DFT (PBE) gives an atomically thin sheet of SnPtSe2S2 (+3% biaxial strain in its plane) a calculated band-gap energy of 0.9 eV.
GW (G0W0 from PBE) predicts that lithium metaaluminate (space group R-3m) has a calculated band-gap energy of 6.0 eV.
GW (G0W0 from PBEsol) gives w-boron nitride (space group P63mc) a calculated band-gap energy of 6.7 eV. As measured, BN (hexagonal, P63/mmc) has a band gap of 5.8 eV (298 K).
HSE06@PBE predicts that Zr3Ge3N8 (space group R3) has a calculated band-gap energy of 3.3 eV.